Simulation summary

## orthorhombic Al$_{3}$InSbTe$_{3}$ (Immm)
WC results
remark: doubtful: it includes the strain energy of another functional's geometry
enthalpy of mixing ΔH$_{mix}$ from the I4/mmm end members In$_{4}$SbTe$_{3}$ and Al$_{4}$SbTe$_{3}$: 16.44 meV atom⁻¹